WRuSiGe3 [Amm2] | PET-OMat-S (machine-learned potential) | energy of formation 0.02 eV/atom